DFT results

theta-Al₂O₃ (C2/m), Ga_Al-Si_Al complex, charge 0, spin 1/2, on the Al site with 4 O at a mean 1.77 Å and the Al site with 4 O at a mean 1.77 Å, about C1 symmetry, nucleus: O with 1 Si at 1.72 Å and 3 Al at 1.99 to 2.13 Å, 1.72 Å from the atom with the most spin / DD-PBE0 on HSE06 geometries (remark: this charge is never the stable one) / isotropic hyperfine interaction with the oxygen-17 nucleus: -84.1 MHz / ¹⁷O anisotropic hfi parameter (A∥ − a)/2: -7.41 MHz / ¹⁷O NQCC: -3.41 MHz / ∫(ρ↑ − ρ↓) dV over the atom's Voronoi cell: 0.062 electrons
amorphous In-Ga oxide (In:Ga = 1:5), Ga atom (bonded to 4 O; to 5 O without the defect; 3.56 Å from the defect) at an O vacancy (charge 0; the missing O was bonded to 1 In and 2 Ga; nearest metals In at 1.4 Å, Ga at 1.5 Å, Ga at 2.5 Å, In at 3.4 Å and Ga at 3.6 Å) / LAK on r²SCAN geometries (remark: such values missed their lab check; a learned potential made the glass; the sign means little, as η is near 1) / C_Q(⁷¹Ga): 12.0 MHz
bare cubic TaN(100), distorted, C atom (bonded to 3 H and C; one of 4 alike) of intact adsorbed Si(OEt)4, coverage 0.65 per nm² / r²SCAN ΔSCF on r²SCAN+rVV10 geometries (remark: not checked against measurements; the thin slab distorts; the surface is metastable, as it has a lower form; the slab is probably too thin, so it may be 0.4 eV off) / initial-state part of the C 1s shift (relative to C bonded to 3 H and C in gaseous Si(OEt)4, after adding the adsorbate-free surface's work function): 0.89 eV
non-crystalline Ga-Zn oxide of metal composition Ga:Zn = 5:1, Ga atom (bonded to 4 O; 2.80 Å from the defect) at interstitial H (charge -1; as a hydroxyl; nearest metals Zn at 2.5 Å, Ga at 2.5 Å, Zn at 2.6 Å, Ga at 2.8 Å and Ga at 3.0 Å) / HSE06 on r²SCAN geometries (remark: such values missed their lab check; a learned potential made the glass; metals trap two of the electrons) / C_Q(⁷¹Ga): -15.9 MHz